DFT results

compound	space group	system	method	remark	result
zinc blende indium phosphide	F-43m	In-site Ag, charge state -2, free-carrier scattering neglected	HSE06 (partly with r²SCAN force constants) + T-matrix and Boltzmann transport	the same calculation in r2SCAN missed its lab check on dopants that give free carriers; the defect's scattering is probably a little low; the change in the bonds probably reaches beyond the atoms calculated	κ_lat(300 K) at a defect concentration of 1×10¹⁷ cm⁻³ 71.5 W/mK; kL (300 K, defect conc. 1e18 cm⁻³) 69.8 W/mK; lattice thermal conductivity κl (300 K, 1e19 defects/cm³) 58.6 W/mK; lattice contribution to the thermal conductivity at 300 K with 1 × 10²⁰ defects per cm³ 33.8 W/mK; phonon thermal conductivity at 300 K and a defect density of 1 × 10²¹ cm⁻³ 15.7 W/mK
gas-phase ligand exchange between MoO2Br2 and AlH3 to form MoH(O)2Br and AlH2Br	-	-	PW6B95-D3(BJ)//ωB97X-D3(BJ)	not checked against measurements	298 K reaction enthalpy -25.0 kJ mol⁻¹
bare Ru(0001) slab	-	reaction Hf(NO3)4 → HfN4O12* (with its ring open) at a full inhibitor layer of (dimethylamino)trimethylsilane (bound by SiMe3(NMe2) → SiC5H14N* + ½ H2; 1.9 per nm²), A = 1.57 nm², P = 10 Pa	transition-state theory on rev-vdW-DF2//r²SCAN+rVV10	not checked against measurements; from a constrained structure, not a true saddle; other bonds change too; the adsorbed precursor is ionized, so this holds only at about one per cell; the inhibitors move aside, over an unknown barrier; the rate leaves out the wait in a deeper state, so may be far too fast; the top may be a constrained point on the way into the layer; with estimated vibrations	log₁₀ of the net reaction rate per surface site (s⁻¹) at 150 °C, side reactions ignored 4.1; log₁₀ of the net reaction rate per surface site (s⁻¹) at 250 °C, side reactions ignored 4.0; log₁₀ of the net reaction rate per surface site (s⁻¹) at 350 °C, side reactions ignored 4.0
Cu2O(100) with 5.6 bridging OH/nm² (model of native copper oxide)	-	reaction OH* + Hacac → acac* + H2O (Hacac = acetylacetone (enol)), 1.43 nm² periodic slab model	rev-vdW-DF2//r²SCAN+rVV10	r2SCAN+rVV10 missed its lab check on barriers	activation barrier relative to the adsorbed state 0.83 eV; apparent activation energy relative to the separated reactants 0.08 eV
thermal ALD cycle NbCl5 → purge → SiH3Cl → purge for NbSi2 on the Si-terminated (10-12) surface of NbSi2	-	doses: 10 Pa for 2 s then 100 Pa for 10 s, with 5 s purges	a mean-field microkinetic model on r²SCAN+rVV10//rev-vdW-DF2 (worse than guessing on published processes)	this model missed its lab check; some by-products' volatility is assumed; saturation is unsure, as dense layers rebuild the surface; etching; that may be false, as this functional puts deposition too far uphill; the amount may depend on the film's assumed reach	net growth per cycle of niobium at a deposition temperature of 200 °C -0.20 atoms/nm²; net growth per cycle of silicon at a deposition temperature of 200 °C -0.41 atoms/nm²; net growth per cycle of niobium at a deposition temperature of 300 °C -5.0 atoms/nm²; net growth per cycle of silicon at a deposition temperature of 300 °C -10 atoms/nm²; net growth per cycle of niobium at a deposition temperature of 400 °C -5.0 atoms/nm²; net growth per cycle of silicon at a deposition temperature of 400 °C -10 atoms/nm²
anatase TiO2 with 2 Ga for Ti and 1 O vacancy in 16 formula units	-	lowest arrangement found, stress-free, space group P2/m	r²SCAN+rVV10	not checked against measurements; its symmetry isn't settled	proportion of the valence band edge derived from oxygen states 0.96; CBM Ti fraction 0.98
the gas-phase reaction ScCp2(NEtMe) → ScCp2 + NEtMe	-	-	ωB97M(2)//PBE0-D3(BJ)	not checked against measurements	BDE at 298 K 327.9 kJ mol⁻¹
Si(100)-(2×1):H with H–Si–Si–H dimers	-	Si atom (in Cl2HSi; bonded to H and 2 Cl, and to Si of the surface) of the adsorbed product of the step Si-H* + SiHCl3 → Si-SiHCl2* + HCl, 0.85 nm⁻² coverage	r²SCAN ΔSCF on r²SCAN+rVV10 geometries	its lab check passed, but had no case like this; the product may have lower forms	BE(Si 2p3/2) relative to E_vac of the surface prior to adsorption (single-line experimental calibration) 106.40 eV; EB(Si 2p3/2) − EB(substrate Si 2p3/2) 2.56 eV; Si 2p3/2 core-level shift excluding final-state screening, relative to the same line of the substrate 1.52 eV; final-state component of the Si 2p3/2 CLS (referenced to the substrate line) 1.04 eV
polar orthorhombic (Pca21) HfO2 with N on 3.12% of the anion sites and F on 3.12% of the anion sites	-	variable-cell relaxation to zero stress, Hf32O60N2F2 supercell	DFT (LDA)	not checked against measurements	a 5.182 Å; b-axis length 4.984 Å; lattice parameter c 5.014 Å
amorphous oxide of In and Zn in the atomic ratio 2:1	-	In atom (neighbours O at 2.11, 2.14, 2.20, 2.21, 2.22 and 2.28 Å; nearest metal In at 3.17 Å), melt-quench model no. 2, without defects	DFT-r2SCAN	not checked against measurements; a learned potential made the glass	In 1s BE shift (initial state only) vs. mean In BE of the defect-free film 0.04 eV
amorphous SiCN:H with a hydrogen content of 39 at.% (simulation cell Si36N22C28H54)	-	reaction Si-CH3 + HF → Si-F + CH4 of one molecule with one Si-CH3 bond, scissile bond of 1.87 Å chosen to give a low-energy transition structure, attacked Si center bearing 2 N and 2 C, departing C bearing 3 H and 1 Si, angled 110°, 111° and 113° from that bond	r²SCAN+rVV10	barely checked against measurements; the glass is a bond-switching model; other bonds change too; probably about 0.2 eV too low, to judge by coupled cluster on molecules	ΔE‡ (relative to the separated gas molecule and glass) 1.01 eV; reaction barrier measured from the molecule's most stable state beside the bond 1.79 eV
rutile SnO2	P42/mnm	Ca on Sn's site, charge -2	DFT-PBEsol	-	Ca–O distance to the 2 nearest O neighbors 2.19 Å; Ca–O stretching force constant for the 2 nearest O neighbors 5.5 eV/Å²; d(Ca–O) for the 3rd–6th nearest O atoms 2.24 Å; spring constant for stretching between calcium and the 3rd to 6th closest oxygen atoms 4.5 eV/Å²